First-principles data

decomposition of SiCH3* into CH3* and Si* over Co/Si-terminated CoSi(100) by optB88-vdW//rev-vdW-DF2 (remark: the same calculation in rev-vdW-DF2 missed its lab check) → activation energy from the adsorbed reactant 0.88 eV
substitutional Ti on the B site (Ti_B) in freestanding monolayer h-BN by rev-vdW-DF2 (remark: such values missed their lab check) → (+/0) CTL above the VBM 1.07 eV, absolute (+1/0) transition level (vacuum level = 0) -4.90 eV
atomistic model 2 of SiO2 on the (001) surface of silicon, O atom (bonded to 2 Si at 1.62 Å with an angle of 124°; 3.3 Å from the defect's centre; 5.0 Å into the amorphous SiO2 from the interface) at an O vacancy (charge 0; 5.2 Å into the amorphous SiO2 from the interface) in a stack by PBEsol ΔSCF on HSE06 geometries (remark: atoms' shifts narrowly missed their lab check; one small model of the interface) → O 1s core-electron binding energy shift (ΔCEBE), zeroed at the interior average of the amorphous SiO2 film without the defect 0.00 eV, initial-state part of ΔEB(O 1s) w.r.t. the mean EB of interior sites in amorphous SiO2 with the defect absent 0.02 eV, O 1s binding energy shift arising from final-state effects, relative to the average line inside the amorphous SiO2 in the absence of the defect -0.02 eV
CuAl2 (space group I4/mcm), Al vacancy by r²SCAN + dilute-defect thermodynamics (remark: not checked against measurements) → low-temperature effective formation energy at exact stoichiometry 1.24 eV